Computed values

Within r2SCAN meta-GGA, BaRh2Sn (R-3m) is found to have an incompressibility of 64 GPa. Ca3CuIn3Sn2 (P-62m) was studied in r2SCAN meta-GGA, where its incompressibility equals 50 GPa. Within r2SCAN meta-GGA, N3SiTi4 (P63/mmc) is found to have an incompressibility of 232 GPa. Within r2SCAN meta-GGA, K2U3Te4O18 (P-1) is found to have an incompressibility of 42 GPa. Within r2SCAN meta-GGA, Mo2Y (Fd-3m) is found to have an incompressibility of 147 GPa. Within r2SCAN meta-GGA, O7TaY3 (C2221) is found to have an incompressibility of 148 GPa. Within r2SCAN meta-GGA, AlB2-type BaGa2 (P6/mmm) is found to have an incompressibility of 41 GPa. Within r2SCAN meta-GGA, ScSrZn4 (P6/mmm) is found to have an incompressibility of 58 GPa. S4Ta3 (C2/m) was studied in r2SCAN meta-GGA, where its incompressibility equals 123 GPa. Ba2O9V3 (P21) was studied in r2SCAN+U, where its incompressibility equals 54 GPa. Within r2SCAN meta-GGA, Co2PtTi2 (P4/mbm) is found to have an incompressibility of 190 GPa. Pt2Ti3V3 (R32) was studied in r2SCAN meta-GGA, where its incompressibility equals 184 GPa. Within r2SCAN+rVV10, AuAsTe (P-1) is found to have an incompressibility of 35 GPa. CaMg8Rh4 (I4/mmm) was studied in r2SCAN meta-GGA, where its incompressibility equals 78 GPa. Within r2SCAN+U, MgO6V3 (P1) is found to have an incompressibility of 103 GPa. Within r2SCAN meta-GGA, AuInSr2 (P4/mmm) is found to have an incompressibility of 36 GPa. GaScZn (Imm2) was studied in r2SCAN meta-GGA, where its incompressibility equals 87 GPa. Within r2SCAN meta-GGA, Cu3S3Y (R-3) is found to have an incompressibility of 84 GPa. Within r2SCAN meta-GGA, NiSc2Zn16 (R3m) is found to have an incompressibility of 102 GPa. rhombohedral stannous telluride was studied in r2SCAN+rVV10, where its incompressibility equals 37 GPa. Experiment gives SnTe (NaCl type, Fm-3m) a bulk modulus of 42 GPa (mean cation polyhedral modulus, equals crystal's by symmetry). LaN3Rh (Cmmm) was studied in r2SCAN meta-GGA, where its incompressibility equals 115 GPa. Within r2SCAN meta-GGA, Ir7La3Pd2 (R-3m) is found to have an incompressibility of 192 GPa. Co2La3Si3 (P21/m) was studied in r2SCAN meta-GGA, where its incompressibility equals 56 GPa. PSc2 (P4/nmm) was studied in r2SCAN meta-GGA, where its incompressibility equals 98 GPa. HfNbO4 (Cmmm) was studied in r2SCAN meta-GGA, where its incompressibility equals 229 GPa. C16H20Cu2MgN2O22 (P-1) was studied in r2SCAN+rVV10, where its incompressibility equals 27 GPa. Co6Ga5Nb (Cmmm) was studied in r2SCAN meta-GGA, where its incompressibility equals 180 GPa. Mg4RhAg (P4/mmm) was studied in r2SCAN meta-GGA, where its incompressibility equals 67 GPa. Within r2SCAN meta-GGA, Al16Pd7Ti6 (Fm-3m) is found to have an incompressibility of 136 GPa. Within r2SCAN+U, Sr2FeO3 (Immm) is found to have an incompressibility of 104 GPa. Within r2SCAN meta-GGA, Hf2MgRh2 (P4/mbm) is found to have an incompressibility of 143 GPa. FeNbTi2 (P4/mmm) was studied in r2SCAN meta-GGA, where its incompressibility equals 137 GPa.